Computed values

1. Fe₆GaAl₅ (Cmmm), spin-restricted: PBEsol mean atomic volume 11.5 Å³ per atom
2. MgMnRu₄Ga₂ (P4/mmm), P = 7.5 GPa: GAM (remark: doubtful) mean atomic volume 13.6 Å³ per atom
3. RbPbCl₃ (R3̄c): r²SCAN mean atomic volume 34.3 Å³ per atom
4. NbCo₃Al₂ (P4/mmm): LDA mean atomic volume 11.7 Å³ per atom